First-principles data

MgHg5ZnTe7 [R3m, No. 160] by PBEsol => second-order elastic constant C44 12.31 GPa, Poisson's ratio ν_H in the Hill approximation 0.347, speed of sound (longitudinal, polycrystalline) 2.929 km s⁻¹, transverse wave speed c_T in a polycrystalline solid 1.416 km s⁻¹, Debye temperature Θ_D from the average sound velocity 147.1 K
LiTlZrF6 [P312] by HSE06 => theoretical minimum vertical band gap 6.987 eV
Mg4InSn [P4/mmm, No. 123] by HSE06 => density of states N(E) averaged over approximately E_F ± 0.2 eV 0.243 states/eV per atom
AgIn3Sb2Te2 [P-4m2, No. 115] by r²SCAN => lowest q = 0 optical phonon frequency ν_opt (minus sign if imaginary) 28.77 cm^-1
Sc4BiSb3Te4 [I4mm], on the lattice of Sc4BiSb3Se4 by HSE06 => theoretical band gap 0.00 eV
ZrNbRu [I4mm] by LDA => density of states N(E) averaged over approximately E_F ± 0.2 eV 0.448 states/eV per atom, average electron speed at the Fermi level 5.426 10⁵ m/s
GaAl6N3As4 [R3m, No. 160], in the unit cell of GaAl6N3P4 by HSE06 => theoretical band gap 0.00 eV
InGaS2Se [Cmc21, No. 36] by HSE06+D3(BJ) => conduction-band effective mass 0.20 m₀
SrZrO2S [P4mm, No. 99] by SevenNet-l3i5 (machine-learned potential) => bulk modulus K 91 GPa
AcScTeO6 [P312, No. 149] by PBEsol => conduction-band effective mass 0.52 m₀
NaLi3TiS4 [P-43m, No. 215] by LAK => harmonic mean of the directional hole effective masses 1.892 m₀
Hf2IClBr4 [Pm, No. 6] by rVV10 => formation energy -1.55 eV per atom
In2GaAsBi2 [Imm2, No. 44] by PBEsol => bulk modulus K 43 GPa
Pt5In [P-62m, No. 189] by r2SCAN+SOC => theoretical band gap 0.00 eV
SrAl2Se4 [P4/nbm, No. 125] by r²SCAN => formation energy -1.48 eV per atom
Ca2Ga2Al2Se7S [Pm, No. 6] by PBEsol => frequency of the highest optical mode at Γ in the computed cell 407.7 cm^-1, ΔH_mix relative to CaGaAlS4 (Cmcm) and CaGaAlSe4 (Cmcm) -0.830 meV/atom